{"compound": "W on Ga's site with added F near the interface of amorphous Al2O3 on amorphous InGaZnO4", "system": "0.5 Å into the amorphous InGaZnO4 from interface 1", "method": "HSE06", "remark": "one site in one model; includes a wider rearrangement of the stack; not checked against measurements", "energy to release F to an interstitial site 6.3 Å into amorphous InGaZnO4, Fermi level at the VBM of amorphous InGaZnO4 [eV]": 0.49, "F binding energy relative to interstitial F 6.3 Å into a-InGaZnO4, positive if bound, EF at midgap of a-InGaZnO4 [eV]": 0.49}